DFT results

1. (110) facet of NiF₂, ligand transfer F* + AlCl(CH3)2 → Cl* + AlF(CH3)2, which hands Cl to a top Ni atom (originally bonded to 5 F), periodic surface cell, 1.20 nm² in area: rev-vdW-DF2//r2SCAN+rVV10 (remark: r2SCAN+rVV10 missed its lab check on barriers; no saddle was found; the ligand ends on another atom) activation barrier (from the adsorbed state) 1.30 eV
2. clean AlAs(001)-c(4×4)β, reaction PH2C(CH3)3(g) → PHC(CH3)3* + H* (dissociative adsorption) at the two atoms of one dimer (bare As and bare As), the dimer is the middle one of its block, 1.28 nm² cell: RPBE//r2SCAN+rVV10 (remark: r2SCAN+rVV10 missed its lab check on barriers) activation barrier (from the adsorbed state) 1.90 eV, transition-state energy (relative to the separated reactants) 2.07 eV, overall barrier (largest rise from any state to a later one) 2.07 eV
3. amorphous silicon oxycarbide with 9% C and no H (modelled as Si42C10O64), reaction Si-O + CH3OH → Si-OCH3 + H-O of one molecule with one Si-O bond, mean over 3 typical bonds: PBE0-D3(BJ) on r2SCAN+rVV10 geometries (remark: barely checked against measurements; the glass is a bond-switching model; probably about 0.2 eV too low, to judge by coupled cluster on molecules; at some sites it includes the molecule's move from another atom, where it may react more easily) activation barrier (from the molecule's lowest state beside the bond) 2.26 eV
4. α-AlF3(01-12) at its fivefold site, ligand transfer F* + B(CH3)3 → CH3* + BF(CH3)2, which hands CH3 to a top Al atom (originally bonded to 5 F), 1.92 nm² cell: rev-vdW-DF2//r2SCAN+rVV10 (remark: r2SCAN+rVV10 missed its lab check on barriers) activation barrier (from the adsorbed state) 0.66 eV, transition-state energy (relative to the separated reactants) 0.11 eV, reverse barrier (from the adsorbed products) 0.11 eV, overall barrier (largest rise from any state to a later one, desorption included) 1.71 eV
5. (110)-oriented rutile SnO₂ with a bare surface, ligand transfer O* + Hacnac → O-H* + acnac* (acnac = 4-iminopent-2-en-2-olate), which hands acnac to a top Sn atom (originally bonded to 5 O), periodic surface cell, 1.29 nm² in area: HSE06-D3(BJ)//r2SCAN+rVV10 (remark: not checked against measurements; sensitive to the slab's thickness) activation barrier (from the adsorbed state) 0.26 eV, transition-state energy (relative to the separated reactants) -2.42 eV, reverse barrier 0.59 eV
6. GaN(0001), with OH on three in four of the top Ga atoms and H₂O on the rest, reaction O-H* + SiH3(NiPr2) → O-SiH3* + HNiPr2 (first ligand exchange), slab model with a 1.05 nm² lateral cell: RPBE//r2SCAN+rVV10 (remark: r2SCAN+rVV10 missed its lab check on barriers; other bonds change too; the polar slab has an unscreened field) activation barrier (largest rise from a minimum to a saddle) 0.97 eV, transition-state energy (relative to the separated reactants) 1.34 eV, reverse barrier (from the adsorbed products) 1.22 eV, overall barrier (largest rise from any state to a later one, desorption included) 1.34 eV
7. (101) face of α-cristobalite (SiO₂) bearing 4.9 single silanols (≡Si–OH) per square nanometre, reaction Zn-O-H* + GaMe3 → Zn-O-GaMe2* + CH4 (next cycle's ligand exchange; following O-H* + ZnMe2 → O-ZnMe* + CH4 and then O-ZnMe* + H2O → O-Zn(OH)* + CH4; the grafted Zn is bonded to one O and one OH of the surface), simulation box cross-sectional area: 1.63 nm2: RPBE//r2SCAN+rVV10 (remark: r2SCAN+rVV10 missed its lab check on barriers; a higher saddle may lie on the way; a lower path may exist) activation barrier (from the adsorbed state) 1.06 eV, transition-state energy (relative to the separated reactants) 0.87 eV, reverse barrier (from the adsorbed products) 1.51 eV
8. Rh(111) clean surface, reaction BH3 → BH2* + H* (dissociative adsorption), slab model with a 0.99 nm² lateral cell: RPBE//r2SCAN+rVV10 (remark: r2SCAN+rVV10 missed its lab check on barriers; a higher saddle may lie on the way; a lower path may exist; its electronic state is in doubt; other bonds change too; r2SCAN+rVV10's magnetism here may be an artefact; the saddle covers only a later part of the step) activation barrier (from the adsorbed state) 0.00 eV, transition-state energy (relative to the separated reactants) -1.97 eV
9. clean GaAs(111)A-(2×2) surface, reaction PH3(g) → PH2* + H* (dissociative adsorption; PH2 goes to the Ga atom and H to the As atom) at two bonded surface atoms (bare Ga and bare As), slab model with a 1.66 nm² lateral cell: HSE06-D3(BJ)//r2SCAN+rVV10 (remark: r2SCAN+rVV10 missed its lab check on barriers) activation barrier (from the adsorbed state) 1.26 eV, transition-state energy (relative to the separated reactants) 0.63 eV, reverse barrier 1.04 eV
10. Ge(111), with one H on each top Ge atom, etch step (*Ge)GeCl3 + Cl(g) → *Ge• + GeCl4(g) (Cl• breaking the last Ge-Ge back bond), 1.25 nm² cell: HSE06-D3(BJ)//r2SCAN+rVV10 (remark: this method missed its lab check on barriers; a barrierless path may exist; any barrier to the etchant's arrival is left out; its electronic state is in doubt; semilocal DFT tends to lower or remove radicals' barriers; the saddle covers only a later part of the step) activation barrier (from the start of the path) 0.28 eV, overall barrier (largest rise from any state to a later one, desorption included) 0.65 eV
11. CdF2(111), ligand transfer F* + SiHCl(CH3)2 → Cl* + SiHF(CH3)2, which hands Cl to a top Cd atom (originally bonded to 7 F), 1.50 nm² cell: r2SCAN+rVV10 (remark: this method missed its lab check on barriers) activation barrier (from the adsorbed state) 0.22 eV, transition-state energy (relative to the separated reactants) -0.35 eV, reverse barrier (from the adsorbed products) 1.28 eV
12. hydroxylated Al₂O₃(0001) of the α phase, with 15.3 bridging OH groups per nm², reaction O-H* + Ti(OMe)4 → O-Ti(OMe)3* + MeOH (first ligand exchange), simulation box cross-sectional area: 1.37 nm2: r2SCAN+rVV10 (remark: this method missed its lab check on barriers; a higher saddle may lie on the way) activation barrier (from the adsorbed state) 0.58 eV, transition-state energy (relative to the separated reactants) -0.84 eV, reverse barrier (from the adsorbed products) 0.78 eV, overall barrier (largest rise from any state to a later one, desorption included) 0.82 eV